{"compound": "wurtzite GaN", "space_group": "P63mc", "system": "Sc on Ga's site next to Zn on Ga's site, charge 0, spin 1/2, about Cs symmetry, nucleus: Ga with 4 N at 1.93 to 1.96 Å, 1.95 Å from the atom with the most spin, mean of 2 alike", "method": "HSE06 hybrid DFT", "remark": "the isotropic part lacks core polarization", "gallium-69 hyperfine parameter along the principal axis of weakest coupling [MHz]": -84.7, "⁶⁹Ga A-tensor eigenvalue of intermediate magnitude [MHz]": -89.5, "principal value of A(⁶⁹Ga) with the greatest magnitude [MHz]": -90.1}
{"compound": "δ-ZnCl2(100)", "system": "ligand transfer Cl* + Sn(acac)2 → acac* + SnCl(acac), which hands acac to a top Zn atom (originally bonded to 4 Cl), 1.82 nm² cell", "method": "HSE06-D3(BJ)//r²SCAN+rVV10", "remark": "r2SCAN+rVV10 missed its lab check on barriers; a lower path may exist; no saddle was found", "forward activation barrier starting from the adsorbed reactant [eV]": 1.08}